Simulation summary

r²SCAN predicts that CuHf3 (Pm-3m) (remark: doubtful) has a nearest-neighbor distance averaged over all atoms of 3.003 Å and a mean bond length between the Hf site and its 12 nearest neighbours of 3.003 Å.

GGA-PBEsol predicts that PtRu3 (Pmm2) (+1.6% strain along [010], no Poisson relaxation) has a nearest-neighbor distance averaged over all atoms of 2.675 Å, a shortest Ru–X distance (X in the first shell) of 2.670 Å and a distance from Ru to its farthest first-shell neighbor of 2.754 Å.

r²SCAN predicts that Pb3Zr2TiO9 (Amm2) (-4.5% biaxial strain in the (100) plane, other dimensions held) has a nearest-neighbor distance averaged over all atoms of 2.040 Å, a shortest Pb–X distance (X in the first shell) of 2.392 Å and a distance from Pb to its farthest first-shell neighbor of 2.683 Å.

PBE+D3(BJ) predicts that ordered GaTe0.5Se0.25S0.25 (P3m1) (-2.4% strain along [11-20], no Poisson relaxation) has a nearest-neighbor distance averaged over all atoms of 2.485 Å, a shortest S–X distance (X in the first shell) of 2.419 Å and a distance from S to its farthest first-shell neighbor of 2.441 Å.

GGA-PBEsol predicts that Bi6YNa (P4/mmm) (+2.25% strain along [001], no Poisson relaxation) has a nearest-neighbor distance averaged over all atoms of 3.407 Å, a shortest Na–X distance (X in the first shell) of 3.407 Å and a distance from Na to its farthest first-shell neighbor of 3.529 Å.

rev-vdW-DF2 predicts that AsF5 (I4/m) (+1% biaxial strain in the (001) plane, other dimensions held) (remark: doubtful) has a nearest-neighbor distance averaged over all atoms of 1.776 Å and a shortest F–X distance (X in the first shell) of 1.743 Å.

GGA-PBEsol predicts that AlSc3N (Pm-3m) (lattice fixed to that of Sc3InN) has a nearest-neighbor distance averaged over all atoms of 2.393 Å and a mean bond length between the Al site and its 12 nearest neighbours of 3.125 Å.

GGA-PBE gives ordered Ge0.5Sn0.5C (R3m) (+2.4% strain along [0001], no Poisson relaxation) a nearest-neighbor distance averaged over all atoms of 1.849 Å, a shortest Ge–X distance (X in the first shell) of 2.108 Å and a distance from Ge to its farthest first-shell neighbor of 2.108 Å.

GGA-PBEsol gives MoNb (Cmmm) ((100)-plane biaxial strain: +3%, cell clamped out of plane) a nearest-neighbor distance averaged over all atoms of 2.807 Å, a shortest Nb–X distance (X in the first shell) of 2.807 Å and a distance from Nb to its farthest first-shell neighbor of 2.835 Å.

DFT-LDA predicts that Zn3Na2Te4 (P-43m) ((111)-plane biaxial strain: +1%, cell clamped out of plane) has a nearest-neighbor distance averaged over all atoms of 2.744 Å, a shortest Na–X distance (X in the first shell) of 2.732 Å and a distance from Na to its farthest first-shell neighbor of 2.808 Å.

GGA-PBEsol gives Ca2K3SbO6 (Fddd) (applied [001]–[010] shear of +1.12%) a nearest-neighbor distance averaged over all atoms of 2.242 Å, a shortest K–X distance (X in the first shell) of 2.596 Å and a distance from K to its farthest first-shell neighbor of 2.850 Å.

GGA-PBEsol predicts that Mo5ZrN6 (C2/m) ((010)-plane biaxial strain: +3%, cell clamped out of plane) has a nearest-neighbor distance averaged over all atoms of 2.186 Å, a shortest Zr–X distance (X in the first shell) of 2.281 Å and a distance from Zr to its farthest first-shell neighbor of 2.295 Å.

PBE+D3(BJ) predicts that ZrBr4 (zirconium tetrabromide) (P2/c) (lattice fixed to that of ZrCl4) has a nearest-neighbor distance averaged over all atoms of 2.529 Å and an average distance from the Br site to its first coordination shell of 2.625 Å.

GGA-PBE gives LaVO3 (lanthanum vanadite) (Pnma) ((001)-plane biaxial strain: +1%, cell clamped out of plane) a nearest-neighbor distance averaged over all atoms of 2.103 Å, a shortest O–X distance (X in the first shell) of 2.022 Å and a distance from O to its farthest first-shell neighbor of 2.040 Å.

GGA-PBEsol gives ordered BaHg0.5Cd0.5O2 (P4/mmm) (lattice fixed to that of Ba2HgZnO4) a nearest-neighbor distance averaged over all atoms of 2.190 Å and a mean bond length between the Cd site and its 4 nearest neighbours of 1.993 Å.

GGA-PBE gives Ir4KO8 (I4/m) ((001)-plane biaxial strain: -3%, cell clamped out of plane) a nearest-neighbor distance averaged over all atoms of 2.050 Å, a shortest Ir–X distance (X in the first shell) of 1.945 Å and a distance from Ir to its farthest first-shell neighbor of 2.072 Å.